First-principles data

compound & symmetry & system & method & remark & result \\
\hline
amorphous In-Ga mixed oxide with a molar In-to-Ga ratio of 1:2 & - & O atom (neighbours Ga at 1.90 Å (which has 4 O), Ga at 2.02 Å (5 O), In at 2.04 Å (4 O); 3.97 Å from the defect) at an O vacancy (charge +2; the missing O was bonded to 3 Ga; nearest metals Ga at 2.1 Å, Ga at 2.4 Å, Ga at 2.5 Å, In at 3.2 Å and Ga at 3.3 Å) & LAK ΔSCF on r2SCAN geometries & not checked against measurements; a learned potential made the glass; without the cell's charged background, about 0.2 eV higher per unit of positive charge & core-electron binding energy shift ΔCEBE of O 1s from the O mean in the defect-free film 0.23 eV \\
isolated Cs atom on substrate-free single-layer h-BN with a 21.8° misorientation tilt boundary of pentagons and heptagons having homonuclear N-N bonds & - & - & RPBE on r2SCAN+rVV10 geometries & not checked against measurements; from below, a trap on the path costs more to leave & ΔE‡ for downward passage through the sheet, relative to the landing site on the upper face 8.70 eV; penetration barrier from below, relative to the landing site 8.77 eV \\
rock salt Zn0.67Mg0.33O with Be on 4.17% of the cation sites & - & stress-free, one quasi-random Zn30Mg16Be2O48 cell & HSE06 on r2SCAN+rVV10 geometries & not checked against measurements & VBM position with the wurtzite VBM as zero, anion-aligned 0.44 eV; E_CBM − E_CBM(wurtzite), aligned at the anions 0.58 eV \\
the reaction 1/3 [CuCl]3(g) + 1/2 HCHO(g) → Cu(s) + 1/2 CO(g) + HCl(g) & - & - & optB88-vdW//rev-vdW-DF2 & this method missed its lab check, putting depositions too far uphill & ΔE_elec of reaction 0.01 eV; reaction Gibbs energy at 200 °C with all gaseous species at partial pressures of 1 bar -0.43 eV; reaction Gibbs energy at 300 °C with all gaseous species at partial pressures of 1 bar -0.51 eV; reaction Gibbs energy at 400 °C with all gaseous species at partial pressures of 1 bar -0.59 eV \\
diamond cubic silicon & No. 227 & Li–Au defect pair (Li_i–Au_Si), net magnetization 2 μB (q = 0), 1 μB (q = -1) & r²SCAN & the spin is unsure; such values missed their lab check & spectral width of the emission at T = 0 K (e⁻ capture, initial q = 0) 0.03 eV; photoluminescence linewidth at 0 K for recombination of a valence-band hole with the defect in charge state -1 0.09 eV \\
low-cristobalite SiO2(101) carrying 4.9 single (Q³) SiOH groups per 100 Å² & - & reaction In-O-H* + SiMe3(NMe2) → In-O-SiMe3* + HNMe2 (next cycle's ligand exchange; following O-H* + InMe3 → O-InMe2* + CH4 and then O-InMe2* + H2O → O-InMe(OH)* + CH4 and then O-InMe(OH)* + H2O → O-In(OH)2* + CH4; the grafted In is bonded to one O and one OH of the surface), calculated in a cell of 1.63 square nanometers & r2SCAN+rVV10 & the starting surface has a lower form & calculated E_LUMO − E_HOMO of the thin slab before the step (surface states counted) 5.02 eV; calculated HOMO–LUMO gap of the thin slab after reaction (including surface states, any gaseous by-product removed) 4.65 eV \\
an extra Sr atom in amorphous HfO2 & - & charge +2, Fermi level at mid-gap, mean over cells' lowest sites & r²SCAN & not checked against measurements; a learned potential made the glass; the glass settled further in some cells & E_sol (ref. bulk Sr) -3.47 eV; solution energy relative to a free strontium atom -5.30 eV \\
InP(110) + 10.9 I/nm² (adsorbed on the bare surface) & - & simulation cell with a 1.47 nm² cross-section parallel to the surface & r2SCAN+rVV10 & a rebuilt layer, which a real surface needn't reach; from a provisional projection & pre-modification ⟨ICOHP(P–In)⟩ over unbroken backbonds of outward-displaced surface P coordinated by 1 added I -5.07 eV; mean ICOHP after surface treatment for the intact phosphorus–indium back bonds of a lifted surface P attached to 1 added I -4.40 eV \\
H_i defect in amorphous In-Al-Zn oxide, cation ratio In:Al:Zn = 3:1:2 & - & EF = E_CBM, μ = ½E(H2) & r²SCAN & a learned potential made the glass; not checked against measurements & inter-sample standard deviation of the defect formation energy at its most stable site, charge +1 0.14 eV; standard deviation of the per-sample minimum formation energy over sites for q = -1 (non-hydride configurations excluded at q = -1) 0.10 eV \\
amorphous In-Zn mixed oxide with a molar In-to-Zn ratio of 1:1 & - & 12 O atoms (those within 4 Å of the defect) at interstitial H (charge -1; as H on metal; nearest metals Zn at 1.7 Å, In at 1.9 Å, Zn at 2.9 Å, Zn at 3.3 Å and Zn at 3.4 Å) & r²SCAN & not checked against measurements; a learned potential made the glass; usually not the lowest form at this charge; includes a lasting rearrangement of the glass; without the cell's charged background, about 0.2 eV higher per unit of positive charge & initial-state ⟨EB(defect) − EB(no defect)⟩ for the O 1s level of the same atoms 0.11 eV \\
amorphous In-Zn mixed oxide with a molar In-to-Zn ratio of 1:3 & - & Zn atom (bonded to 4 O; 3.86 Å from the defect) at interstitial H (charge +1; as a hydroxyl; nearest metals Zn at 2.3 Å, Zn at 2.5 Å, In at 2.8 Å, In at 2.8 Å and In at 3.0 Å) & r²SCAN & not checked against measurements; a learned potential made the glass; includes a lasting rearrangement of the glass; without the cell's charged background, about 0.2 eV higher per unit of positive charge; with the core hole its sign may differ & initial-state contribution to the Zn 1s binding energy shift from the average over Zn atoms in the defect-free film 0.11 eV; initial-state ΔBE(Zn 1s) vs. the same atom without the defect 0.16 eV \\
amorphous Ga-Zn oxide (Ga:Zn = 5:1) & - & O atom (neighbours Ga at 1.86 Å (which has 4 O), Ga at 1.86 Å (4 O), Ga at 1.95 Å (5 O)), defect-free, quenched sample 4, rearranged to a lower form, 1 eV broadening, energy scale calibrated to ZnO's measured peak & LAK with a full core hole on r2SCAN geometries & such values missed their lab check; a learned potential made the glass & leading-edge position of the O K-edge XAS at σ_abs = 0.25 Mb 532.72 eV; E_centroid (O K-edge XAS, 528–548 eV) 538.83 eV; X-ray absorption peak energy Ep (O K edge, 1st of 5 peaks) 534.1 eV; O K-edge XAS peak position (peak 2 of 5) 537.2 eV; E_peak (O K-edge absorption, peak 3 of 5) 538.7 eV; energy of the 4th of 5 peaks in the oxygen K-edge X-ray absorption spectrum 543.6 eV \\
post-reaction complex for the gas-phase ligand metathesis ReCl5 + SiH(CH3)3 → ReHCl4 + SiCl(CH3)3 & - & triplet state & PBE0-D3(BJ)//ωB97X-D3(BJ) (ωB97X-V for some structures) & not checked against measurements; strong spin-orbit coupling is left out & enthalpy at 298 K with respect to the infinitely separated reactants -86.5 kJ mol⁻¹ \\
amorphous In-Ga oxide (In:Ga = 1:1) & - & O atom (bonded to 1 In and 2 Ga; 2.93 Å from the defect) at interstitial H (charge -1; as a hydroxyl; nearest metals Ga at 2.4 Å, Ga at 2.6 Å, Ga at 2.6 Å, In at 2.7 Å and In at 3.4 Å) & LAK on r2SCAN geometries & such values missed their lab check; a learned potential made the glass; metals trap two of the electrons, and in HSE06 such forms are almost never as stable as charge +1 & ¹⁷O C_Q 4.04 MHz \\
atomic I coadsorbed with a pre-existing CO adlayer (3.0 nm⁻²) on Si-terminated Mo3Si(110) & - & 1.35 nm² of surface per periodic cell & RPBE//rev-vdW-DF2 & the same calculation in rev-vdW-DF2 missed its lab check on clean surfaces & surface binding energy of the adsorbate, Eb (negative if bound) -2.04 eV; shift in adsorption energy vs. the clean surface (positive if weaker) -0.01 eV \\
Ga2O3 monolayer in the α-In2Se3 structural family & - & in a form with sixfold metals and the middle anion centred (AbCaB), on its own relaxed lattice & r2SCAN+rVV10 & not checked against measurements & relative energy (polar phase set to zero) 42.62 meV per 5-atom cell \\